formula, space group, case, method, result
W2SSe3, -, "sheet, -0.8% uniaxial strain in its plane, at right angles to a shortest lattice vector", GGA-PBEsol, "hole mass (harmonic mean over directions) 0.449 m_e; energy relative to the unstrained cell 0.881 meV/atom; uniaxial stress, positive in tension -1.072 N/m"
rhombohedral C5 Ge1 Si4, R3m, -, GGA-PBE, density 3.758 g/cm³; mean distance to the nearest neighbour 1.904 Å; lattice constant a 3.126 Å; lattice constant c 38.38 Å; mean distance from the Ge site to its 4 nearest neighbours 1.955 Å
rhombohedral Mo1 W1, R-3m, -, GGA-PBE, density of states within about 0.2 eV of the Fermi level 0.798 states/eV per atom; mean Fermi velocity 6.595 10⁵ m/s; energy relative to the Cmme structure 385.3 meV/atom
TiPN3, Amm2, -, GLLB-SC, computed smallest direct gap 1.764 eV
orthorhombic Al1 Ga1 P1 Sb1, Pmm2, -2% biaxial strain in the (010) plane, GGA-PBEsol, volume 23.6 Å³/atom
orthorhombic Ba2 Co1 O6 Sc2, Fmmm, -, r²SCAN, "computed gap between filled and empty bands at the mesh's k-points, which can be wider than the band gap (0 if under 0.1 eV) 0.00 eV"
Ga7AlN8, P-4m2, -, GGA-PBEsol, lattice constant a 3.171 Å; lattice constant c 17.91 Å; density 5.780 g/cm³; mean distance to the nearest neighbour 1.938 Å
WO3, P-421m, "+1.5% uniaxial strain along [110], other dimensions held", MACE-MPA-0 (machine-learned potential), "energy relative to the unstrained cell 2.321 meV/atom; uniaxial stress, positive in tension 3.380 GPa"